Computed values

Compound  Symmetry  System  Theory  Remark  Result
Ag2MgSiS4  I-42m  -  GGA-PBEsol  -  bulk modulus B0 68 GPa
AlTi2C  R-3m  neutral N at an interstitial site, 28-atom cell  r2SCAN+rVV10  -  mean density of states in a window of roughly ±0.4 eV centred on EF 0.424 states/eV per atom
InRuLa3  P63/mmc  -  GGA-PBEsol  -  lowest optical phonon frequency at Γ (imaginary shown as negative) 13.93 cm^-1
Bi4Si3O12  I-43d  Bi-site Pt, 1 in 8  GGA-PBEsol  -  ΔE_sub 4.64 eV
GaTiMg2  P4/mmm  Ti-site Sc, 1 in 8  GGA-PBEsol  -  ΔE_sub -0.59 eV
HfZr4C4  I4/m  (101) surface, 11.8 Å film  PET-MAD-S 1.6 (machine-learned potential)  -  γ_surf 2.56 J m-2
Ga3CuLa  Fmm2  -  GGA-PBEsol  -  mean density of states in a window of roughly ±0.4 eV centred on EF 0.324 states/eV per atom; Hill-averaged shear modulus GH 50.56 GPa; isotropic Young's modulus in the Voigt–Reuss–Hill (VRH) scheme 127.5 GPa; Hill-averaged Poisson ratio 0.260; longitudinal sound velocity vl (polycrystalline) 4.606 km/s; speed of sound (shear waves, polycrystal) 2.622 km/s
MgTiF6  R-3  Bi substituting for Mg, 1 in 4  LDA+U  -  M_tot per cell 1 Bohr magnetons; largest atomic spin magnetic moment 0.318 Bohr magnetons
IrGe4  P3121  Ir-site Zr, 1 in 6  GGA-PBEsol  -  mean density of states in a window of roughly ±0.4 eV centred on EF 0.335 states/eV per atom
Al5Rh4Ru  P4/mmm  (101) surface, 11.7 Å film  r²SCAN  -  computed band gap 0.00 eV
PdLaSi  P63/mmc  (11-20) surface, 6.3 Å film  HSE  -  E_vac − EF 3.45 eV
Ni2ZrSi2  I4/mmm  Zr-site Mo, 1 in 5  HISS  -  mean density of states in a window of roughly ±0.4 eV centred on EF 0.323 states/eV per atom
HgCd5Se6  Cm  Se-site I (site 4 of 6), 1 in 18  r²SCAN  -  lattice parameter along the a axis 16.17 angstrom; b 4.393 angstrom; unit-cell edge length c 10.43 angstrom; ⟨d⟩ from the doped site to its 4 NNs 3.039 angstrom; relative change in volume per atom 2.632 %
CsK2At3  P-3m1  -  GGA-PBEsol  -  bulk modulus B0 10 GPa
Si3C  P-3m1  neutral Si vacancy (next to 4 Si), 32-atom cell  r2SCAN-L  -  mean density of states in a window of roughly ±0.4 eV centred on EF 0.186 states/eV per atom
Ga6PAs4Sb  Pm  neutral Sb antisite on the As site (site 4 of 4), 24-atom cell, from the pure elements  PET-OMat-S+D3(BJ) (machine-learned potential)  -  formation energy E_f 0.69 eV
In2AgNi2  -  (0001) film, about 10 Å thick (on the ordered crystal's own axes), with Bi for the outermost In  GGA-PBEsol  -  E_vac − EF 4.05 eV
NiWSi  -  (001) film, about 10 Å thick (on the ordered crystal's own axes), with Co for the outermost W  r²SCAN  doubtful  E_vac − EF 4.73 eV
Os6WNb  P-3m1  -  GGA-PBEsol  -  V/N 14.5 Å3/atom
BiSc2Se  C2/m  -  optPBE-vdW  -  computed band gap 0.00 eV
Pb2MgSSe2  Imm2  -  HISS  -  computed minimum direct band gap 1.886 eV
Zn3S2Te  P63mc  -  GGA-PBEsol  -  lowest optical phonon frequency at Γ (imaginary shown as negative) 28.91 cm^-1
Sn4AuRb3  Pmmn  (100) surface, 14.1 Å film  GGA-PBEsol  -  computed band gap 0.52 eV
ZnRh2Mg2  P4/mbm  neutral Mg interstitial, 40-atom cell, from the pure elements  OFR2  doubtful: it includes the strain energy of another functional's geometry  formation energy E_f -0.29 eV